Calculated properties

According to r2SCAN, the point defect V_{S}^× (site 2 of 4) in MgCd5S4Te2 in Cm (36 atoms per supercell) has an avg. 1NN radial relaxation around the defect (+ outward, − inward) of -0.218 angstrom and a maximum change in position of a host atom of 0.735 angstrom.
At the PET-OMAD-S (machine-learned potential) level, the (010) surface of Pb2Sn2HgS5 in Cm (6.2 Å thick layer) shows a surface energy per unit area of 0.43 J/m^2.
According to PBEsol, Ti2Os3RuSi2 in Pn-3m has a heat of formation of -0.72 eV/atom.
At the r2SCAN level, Ag3PTe4 in Pmn21 shows an a-axis length of 8.754 angstrom, a unit cell dimension b of 7.623 angstrom and a c-axis length of 7.294 angstrom.
At the HSE06 level, the (100) surface of MoRh2 in Pnma (4.7 Å thick layer) shows a vacuum work function of 4.71 eV.
According to PBEsol, ordered Ba0.5Sr0.5Au2 in Immm (remark: without LO-TO splitting) has a highest Γ-point phonon frequency of 126 cm^-1.
According to HSEsol, the (10-11) surface of Fe5Al2 in R-3m (10.2 Å thick layer) (remark: doubtful: it includes the strain energy of another functional's geometry) has a surface energy per unit area of 2.53 J/m^2.
At the HSE12 level, the (10-10) surface of Cs2KI3 in P-3m1 (13.6 Å thick layer) shows an electron affinity of 1.92 eV.